HSE gives Fe2Sb2O7 (space group C2/m) (on the lattice of Fe2As2O7) (remark: doubtful: it relaxed to a cell whose proportions differ from the given one's by over 8%) a calculated E_g of 0.70 eV. HSE predicts that AgSnSb (space group P3m1) has a mean density of states in a window of roughly ±0.2 eV centred on E_F of 0.379 states/eV per atom and a Fermi velocity averaged over the Fermi surface of 11.99 10⁵ m/s. PET-OMAD-S (machine-learned potential) predicts that SrHg2In2 intermetallic (space group I4/mmm) (remark: without LO-TO splitting) has a highest-frequency Γ mode without LO–TO splitting of 128 1/cm. TASK predicts that cesium sodium silver fluoride (Cs2Na3AgF6) (space group C2) has an average electron effective mass of 0.80 mₑ. GGA-PBEsol predicts that Ti3MoCuNi (space group I4/mmm) (+2% biaxial strain in the (110) plane) has a mean density of states in a window of roughly ±0.4 eV centred on E_F of 1.117 states/eV per atom, a strain energy of 6.264 meV per atom and a ⟨σ_∥⟩ (tension positive) of 3.514 GPa. r2SCAN+rVV10 predicts that titanium tantalum oxide (TiTaO4) (space group I41md) has an atomic volume of 11.3 Å³/atom. GAM gives WTiRu6 intermetallic (space group P-6m2) an atomic volume of 14.2 Å³/atom. r²SCAN gives SnGe3Te4 (space group Pm-3m) (remark: doubtful: the cell and its end members may not have kept one structure) an excess enthalpy over a mechanical mixture of Fm-3m SnTe and Fm-3m GeTe of 22.19 meV per atom. GGA-PBEsol gives sodium indium gallium iodide (NaIn2GaI4) (space group P2/m) (uniaxial [001] strain of +1.5%, laterally clamped) a strain energy of 0.742 meV per atom and a uniaxial stress (tension positive) of 0.431 GPa. LDA predicts that CaPbSO6 (space group P312) has a bulk modulus of 117 GPa. PET-OMat-S (machine-learned potential) gives indium gallium aluminum antimonide (InGaAl2Sb4) (space group Amm2) a heat of formation of -0.12 eV per atom. r²SCAN predicts that rubidium lithium mercury fluoride (RbLiHgF6) (space group P312) has a lowest q = 0 optical phonon frequency ν_opt (minus sign if imaginary) of -158.3 1/cm. SOGGA11 gives Al6P5As (space group P-4m2) an elastic stiffness constant C13 of 69.50 GPa, an elastic stiffness constant C33 of 120.3 GPa, an elastic stiffness constant C44 of 51.79 GPa, a Poisson's ratio (Hill) of 0.303, a Vickers hardness predicted by an empirical model of 5.951 GPa and a longitudinal wave velocity of the polycrystalline aggregate of 7.303 km s⁻¹. optB88-vdW predicts that barium calcium niobium boride (BaCaNb2B8) (space group Immm) has a calculated E_g of 0.00 eV. r2SCAN+rVV10 predicts that B2BrI5 (space group Pm) (remark: doubtful: it includes the strain energy of another functional's geometry) has a heat of formation of -0.42 eV per atom. LDA predicts that Mn4InAl intermetallic (space group Cmmm) has a mean density of states in a window of roughly ±0.2 eV centred on E_F of 1.015 states/eV per atom. GGA-PBEsol gives rhodium gallium sulfide (RhGaS) (space group Pmn21) a calculated lowest direct bandgap of 0.555 eV. r²SCAN gives ZrNi4Ga intermetallic (space group F-43m) a mean density of states in a window of roughly ±0.4 eV centred on E_F of 0.780 states/eV per atom. TASK gives calcium metatantalate (space group C2/m) an average electron effective mass of 1.20 mₑ. GGA-PBEsol gives BaMgAlSn2 (space group I-4m2) an atomic volume of 27.5 Å³/atom. HSE gives Mg2Cd4SeTe5 (space group P3m1) a heat of formation of -0.77 eV per atom. MACE-MPA-0 (machine-learned potential) gives lanthanum titanium nickel germanide (LaTiNi2Ge2) (space group P-3m1) a bulk modulus of 110 GPa. HISS+SOC predicts that silver(I) metaphosphate (space group C2/m) has a calculated E_g of 2.67 eV. LDA gives velikite (Cu2HgSnS4) ((001) plane strained biaxially by +1.5%) a strain energy of 2.112 meV per atom and a ⟨σ_∥⟩ (tension positive) of 1.087 GPa.